Simulation summary

* CaCu2Ge2 (space group I4/mmm): DFT (r2SCAN) luminous transmittance in daylight (10 nm film) 42 %, variation of reflectance R with polarisation at 800 nm 19 points, median-to-maximum ratio of the plasma frequencies along the three principal axes 0.79
* CaPtGa (space group Pnma): DFT (r2SCAN) luminous transmittance in daylight (10 nm film) 33 %
* AuGa2 (space group Fm-3m): DFT (r2SCAN) luminous transmittance in daylight (10 nm film) 16 %, variation of reflectance R with polarisation at 633 nm 0 points, avg. imaginary dielectric constant from band-to-band transitions (800–2500 nm) 29.3, average 700–1350 nm optical absorption per particle volume for a small spherical nanoparticle in water 4.1 μm² per μm³, average 400–700 nm optical absorption per particle volume for a small spherical nanoparticle in water 9.3 μm² per μm³